HSE12s gives an atomically thin sheet of monoclinic MgB₂F₈ in C2/m (1 ML) an E_vac − E_CBM of 1.78 eV.

HSE12+SOC predicts that an orthorhombic CsPdCl₃(110) slab in Ibam (film thickness 8.3 Å) has an E_vac − E_CBM of 3.54 eV.

HSE06 gives a selenium substitutional on sulfur (Se_S) (site 2 of 3) in a sheet of ordered WS₁.₅Te₀.₅ (16.7% Se doping) (remark: doubtful) an E_vac − E_CBM of 4.17 eV.

rVV10 gives an atomically thin sheet of monoclinic In₂ZrSe₃ in P2₁/m (N = 2 layers) an E_vac − E_CBM of 3.96 eV.

mTASK predicts that the (010) surface of LaBiO2Se in P21/m (4.1 Å film) has an E_vac − E_CBM of 0.84 eV.

SOGGA gives a trigonal ordered Mg₀.₅Cd₀.₂₅Zn₀.₂₅O(112̄0) slab in P3m1 (film thickness 8.3 Å) an E_vac − E_CBM of 3.98 eV.

HSE06 gives a monoclinic Ag₂CdSiS₃Se(010) slab in Cm (film thickness 11.7 Å) an E_vac − E_CBM of 4.17 eV.

HSE06 gives the (100) surface of K3BiO4 in P-1 (12.1 Å film) an E_vac − E_CBM of 2.57 eV.